[DFT-HSE06] Si vacancy (V_Si) near the interface of SiO₂ with the polar basal faces of 4H-SiC, SiO₂ on carbon-face (0001̄) 4H-SiC, site in the SiC 1.3 Å away from interface 2, with 4 nearest-neighbour C (remark: one site in one model; a metastable level; the defect moves or rebonds away from this site; this method missed its lab check): E(0/-1) − E_V, with E_V of amorphous SiO₂ = 4.85 eV, E_CBM(a-SiO₂) − ε(0/-1) = 2.63 eV